Computed values

[r2SCAN meta-GGA] C15 TiCo2 [Fd-3m], dilute limit of Cu doping (remark: it replaces Ti): E_sol at the solubility limit = -0.10 eV, solute-induced volume change = -3.2 Å³ per solute atom
[r2SCAN meta-GGA] NiSi2 [Fm-3m], dilute limit of Co doping (remark: it replaces Ni): E_sol at the solubility limit = -0.15 eV, solute-induced volume change = -3.6 Å³ per solute atom